Li2CaHfF8 [I-4] (element: F, site: F2) was studied in the Bethe-Salpeter equation for an X-ray absorption spectrum (on r²SCAN's bands) (remark: at one of F's 2 sites), where its X-ray absorption cross section at the first maximum of the fluorine K edge from the Bethe–Salpeter equation equals 0.56 Mb.
Within HSE06, CaScO(BO3) [Pnma] is found to have a HSE06 lattice thermal conductivity along the most conductive direction at room temperature of 4.17 W m⁻¹ K⁻¹.
Within r2SCAN, ZnSe [P6_3mc] is found to have a formation energy of -0.85 eV atom⁻¹. Measurements on ZnSe (F-43m) find a formation enthalpy of -164.54 kJ/mol (298 K).
Ge2Se3 [P-3m1] was studied in optB86b-vdW, where its volume equals 22.2 Å^3/atom.
LiSi2N3 [Cmc2_1] (temperature: 300, mass of: Li, mass: 40.0) was studied in Boltzmann equation in r²SCAN, with Li's mass set to 40, where its r2SCAN Boltzmann-transport lattice thermal conductivity κ_lat at room temperature, averaged over x, y and z, with the mass of one element artificially changed equals 23.54 W m⁻¹ K⁻¹, its phonon thermal conductivity κph in the highest-κ direction at room temperature, from the Boltzmann equation with r2SCAN and a modified mass for one element equals 26.10 W m⁻¹ K⁻¹, its lattice thermal conductivity along the least conductive direction at room temperature (BTE, r2SCAN, one element's atomic mass modified) equals 20.70 W m⁻¹ K⁻¹, its lattice thermal conductivity anisotropy κ_max/κ_min at room temperature with one element's mass changed (BTE, r2SCAN) equals 1.26, its κ_lat (avg., isotopically pure, 300 K, r2SCAN-BTE, mass of one element modified) equals 24.09 W m⁻¹ K⁻¹ and its mean phonon Γ/ω at room temperature (r2SCAN BTE, atomic mass of one species altered) equals 1.00 %.
ThCr2Si2C [P4/mmm] was studied in PBEsol (remark: the magnetic order is undecided), where its max. atomic moment equals 0.24 Bohr magnetons, its saturation magnetization equals 0.00 T, its magnitude of the spin polarization at the Fermi level equals 0.00 % and its energy of the lowest non-ferromagnetic order relative to the ferromagnetic state equals -2 meV per magnetic atom.
Ba3Ir [Pnma] was studied in r2SCAN, where its net spin moment equals 0.07 Bohr magnetons per atom.
Zn2GeS4 [I-4] was studied in HSE06, where its formation energy equals -0.70 eV atom⁻¹.
Within r2SCAN, Ca3Al2O6(11-20) surface [R3c] (remark: perhaps lowered by a distortion) is found to have a surface formation energy of 1.65 J m-2.
CaGdPd2As2 [P6_3/mmc] was studied in r2SCAN, where its calculated density equals 7.40 g/cm3, its ΔE vs. competing phases equals -10 meV per atom, its E_coh per atom equals 4.52 eV atom⁻¹ and its Fermi-level density of states equals 0.32 per eV per atom.
Within r2SCAN, TmYO3 [C2] (remark: 4f levels left out) is found to have a calculated energy gap of 4.69 eV.
Within r2SCAN, Sc3Al2B2 [Cmmm] is found to have a shear modulus of 93 GPa and a Young's modulus of 218 GPa.